{"compound": "Zr-doped rutile TiO2 (1 Zr replacing Ti in 8 formula units)", "system": "(110) film at +2% biaxial strain, space group Cm, the ideal rutile cell's axes a ≤ b", "method": "DFT-PBEsol", "remark": "the same calculation in r2SCAN+rVV10 missed its lab check; functionals disagree on how polar it is; for one orientation of the dopants; the cell is polar, so this may be a frozen ferroelectric's response; r2SCAN+rVV10 missed a lab check of how strain shifts anatase's soft mode; undoped rutile TiO2 comes out much too soft", "soft phonon frequency for polarization along a [cm^-1]": 56, "soft-mode wavenumber along b [cm^-1]": 56, "ω_soft (E ∥ c) [cm^-1]": 56, "Δε_soft/ε_ion along a": 0.25, "fractional soft-mode contribution to ε_ion along b": 0.25, "proportion of the ionic dielectric response along c arising from the soft phonon": 0.38}